DFT results

crystal  space group  functional  remark  result
Cu2ZnI4  P-42m  AM05  -  elastic constant C13 18.50 GPa; elastic constant C33 31.97 GPa; elastic constant C44 17.87 GPa; Poisson's ratio (Hill average) 0.274; longitudinal speed of sound in a polycrystal 2.727 km/s; transverse speed of sound in a polycrystal 1.521 km/s
KSnP  P3m1  DFT-PBEsol  -  elastic constant C13 14.90 GPa; elastic constant C33 46.23 GPa; elastic constant C44 13.17 GPa; Poisson's ratio (Hill average) 0.259; longitudinal speed of sound in a polycrystal 3.883 km/s; transverse speed of sound in a polycrystal 2.213 km/s
Mn2InGe  P4/mmm  hybrid DFT (HSE06)  doubtful: it relaxed to a cell whose proportions differ from the given one's by over 8%  elastic constant C13 37.51 GPa; elastic constant C33 130.6 GPa; elastic constant C44 10.83 GPa; largest spin moment on one atom 4.441 μB; Poisson's ratio (Hill average) 0.361; longitudinal speed of sound in a polycrystal 3.713 km/s
Cs4BeSb2  R-3m  hybrid DFT (HSE06)  -  elastic constant C13 4.87 GPa; elastic constant C33 27.52 GPa; elastic constant C44 3.20 GPa; Poisson's ratio (Hill average) 0.318; longitudinal speed of sound in a polycrystal 2.168 km/s; transverse speed of sound in a polycrystal 1.119 km/s
Ni2PtCo  P4/mmm  hybrid DFT (HSE06)  doubtful: the cell isn't fully relaxed  elastic constant C13 119.2 GPa; elastic constant C33 245.5 GPa; elastic constant C44 104.4 GPa; largest spin moment on one atom 2.513 μB; Poisson's ratio (Hill average) 0.300; longitudinal speed of sound in a polycrystal 4.821 km/s
Na4SrP2  R-3m  DFT-PBEsol  -  elastic constant C13 15.54 GPa; elastic constant C33 49.54 GPa; elastic constant C44 17.61 GPa; Poisson's ratio (Hill average) 0.257; longitudinal speed of sound in a polycrystal 4.822 km/s; transverse speed of sound in a polycrystal 2.757 km/s
MnNi5P  P4/mmm  DFT-PBEsol  -  elastic constant C13 156.4 GPa; elastic constant C33 308.7 GPa; elastic constant C44 109.6 GPa; largest spin moment on one atom 3.322 μB; Poisson's ratio (Hill average) 0.304; longitudinal speed of sound in a polycrystal 6.431 km/s
CaVNiAs2  I-4m2  DFT-PBEsol  -  elastic constant C13 59.23 GPa; elastic constant C33 69.83 GPa; elastic constant C44 24.45 GPa; largest spin moment on one atom 0.968 μB; Poisson's ratio (Hill average) 0.326; longitudinal speed of sound in a polycrystal 4.449 km/s
CsRb2Br3  P-3m1  DFT-PBEsol  -  elastic constant C13 11.01 GPa; elastic constant C33 18.53 GPa; elastic constant C44 10.65 GPa; Poisson's ratio (Hill average) 0.292; longitudinal speed of sound in a polycrystal 2.487 km/s; transverse speed of sound in a polycrystal 1.349 km/s
In2AlP2As  P3m1  DFT-PBEsol  -  elastic constant C13 38.14 GPa; elastic constant C33 129.3 GPa; elastic constant C44 29.91 GPa; Poisson's ratio (Hill average) 0.286; Vickers hardness (empirical estimate) 5.164 GPa; longitudinal speed of sound in a polycrystal 5.067 km/s
MnFe2Al3  P4/mmm  DFT-PBEsol  -  elastic constant C13 138.1 GPa; elastic constant C33 245.8 GPa; elastic constant C44 143.6 GPa; largest spin moment on one atom 2.175 μB; Poisson's ratio (Hill average) 0.261; longitudinal speed of sound in a polycrystal 7.299 km/s
MgLa2FeO6  R-3  DFT-PBEsol  -  elastic constant C13 113.4 GPa; elastic constant C33 296.0 GPa; elastic constant C44 74.44 GPa; largest spin moment on one atom 1.609 μB; Poisson's ratio (Hill average) 0.336; longitudinal speed of sound in a polycrystal 6.145 km/s
Ag4TiTe4  I-42m  DFT-PBEsol  -  elastic constant C13 40.77 GPa; elastic constant C33 65.82 GPa; elastic constant C44 15.24 GPa; Poisson's ratio (Hill average) 0.357; longitudinal speed of sound in a polycrystal 3.237 km/s; transverse speed of sound in a polycrystal 1.526 km/s
Mg2NbIn  P4/mmm  DFT-PBEsol  -  elastic constant C13 44.84 GPa; elastic constant C33 146.3 GPa; elastic constant C44 63.88 GPa; Drude plasma energy (mean over directions) 3.770 eV; Drude plasma energy (in the basal plane) 3.855 eV; Drude plasma energy (along c) 3.594 eV
ZrNbMo  P3m1  DFT-PBEsol  -  elastic constant C13 141.4 GPa; elastic constant C33 176.7 GPa; elastic constant C44 57.23 GPa; Drude plasma energy (mean over directions) 6.303 eV; Drude plasma energy (in the basal plane) 6.069 eV; Drude plasma energy (along c) 6.746 eV
ZrTiAs2  R-3m  DFT-PBEsol  -  elastic constant C13 101.2 GPa; elastic constant C33 179.8 GPa; elastic constant C44 104.3 GPa; Drude plasma energy (mean over directions) 4.724 eV; Drude plasma energy (in the basal plane) 4.678 eV; Drude plasma energy (along c) 4.815 eV
VRu2Zn  P4/mmm  DFT-PBEsol  -  elastic constant C13 197.8 GPa; elastic constant C33 293.1 GPa; elastic constant C44 96.46 GPa; Drude plasma energy (mean over directions) 4.883 eV; Drude plasma energy (in the basal plane) 5.481 eV; Drude plasma energy (along c) 3.383 eV
SrCr2C2  I4/mmm  hybrid DFT (HSE06)  -  elastic constant C13 30.15 GPa; elastic constant C33 141.1 GPa; elastic constant C44 15.51 GPa; largest spin moment on one atom 2.267 μB; Poisson's ratio (Hill average) 0.265; longitudinal speed of sound in a polycrystal 5.745 km/s
Sr2FeAuP2  P-6m2  DFT-PBEsol  not the ground state  elastic constant C13 40.46 GPa; elastic constant C33 94.41 GPa; elastic constant C44 32.88 GPa; largest spin moment on one atom 2.225 μB; Poisson's ratio (Hill average) 0.280; longitudinal speed of sound in a polycrystal 4.310 km/s
Ba3O2Se  P-3m1  DFT-PBEsol  -  elastic constant C13 42.48 GPa; elastic constant C33 94.86 GPa; elastic constant C44 36.46 GPa; Poisson's ratio (Hill average) 0.298; longitudinal speed of sound in a polycrystal 4.079 km/s; transverse speed of sound in a polycrystal 2.190 km/s
Mg4STe3  P3m1  DFT-PBEsol  -  elastic constant C13 28.96 GPa; elastic constant C33 60.07 GPa; elastic constant C44 10.19 GPa; Poisson's ratio (Hill average) 0.363; longitudinal speed of sound in a polycrystal 3.959 km/s; transverse speed of sound in a polycrystal 1.837 km/s
Mn5Pd  P4/mmm  DFT-PBEsol  doubtful  elastic constant C13 118.4 GPa; elastic constant C33 261.2 GPa; elastic constant C44 128.4 GPa; largest spin moment on one atom 2.013 μB; Poisson's ratio (Hill average) 0.245; longitudinal speed of sound in a polycrystal 5.716 km/s
LaRhH6  R-3m  DFT-PBEsol  -  elastic constant C13 39.75 GPa; elastic constant C33 107.7 GPa; elastic constant C44 43.70 GPa; Poisson's ratio (Hill average) 0.228; longitudinal speed of sound in a polycrystal 4.808 km/s; transverse speed of sound in a polycrystal 2.853 km/s
Mg2HgZn2Se5  R3m  DFT-PBEsol  -  elastic constant C13 36.69 GPa; elastic constant C33 95.03 GPa; elastic constant C44 14.52 GPa; Poisson's ratio (Hill average) 0.349; longitudinal speed of sound in a polycrystal 3.892 km/s; transverse speed of sound in a polycrystal 1.874 km/s